r²SCAN predicts that RuB4S4 (P1) has a cell volume per atom of 12 Å³ per atom.